Task: estimate the r2SCAN+rVV10 result for the reaction Si-CH3 + HBr → Si-Br + CH4 of one molecule with one Si-CH3 bond in amorphous Si40C44H60 (SiC:H, [H] = 42 at.%) (at one 1.88 Å bond picked for a low transition state, with the attacked Si bonded to 4 C, and the leaving C to 3 H and 1 Si at angles of 106°, 108° and 120° to the bond, with the molecule beside it, before it reacts) (remark: the glass is a bond-switching model).
Answer: Si–C distance (attacked atom to leaving atom) 1.89 Å, interatomic distance from the attacked Si center to the Br of the reacting molecule 3.65 Å, internuclear distance r from the transferred H to the Br of the attacking molecule 1.45 Å and separation between the departing carbon and the hydrogen being transferred 2.79 Å